| formula | system | functional | remark | In Bader charge [e] | total net charge on the ligands (Bader) [e] | Δz of the In atom (positive outward) [Å] | minimum In-surface bond length [Å] | number of remaining In–surface bonds |
|---|---|---|---|---|---|---|---|---|
| F-covered bixbyite In2O3(111) with 3.4 F atoms per nm² | top In atom (originally bonded to 3 O and 3 F) carrying 3 CH3 (the surface has 3 F fewer), A = 1.78 nm² per surface cell | r²SCAN+rVV10 | a state may be metastable | 1.36 | -1.01 | 3.30 | 2.18 | 1 |
| InF3(01-12) | top In atom (originally bonded to 6 F) carrying 1 OCH3 (the surface has 1 F fewer), 1.17 nm² cell | r²SCAN+rVV10 | - | 2.19 | -0.60 | 0.01 | 2.08 | 5 |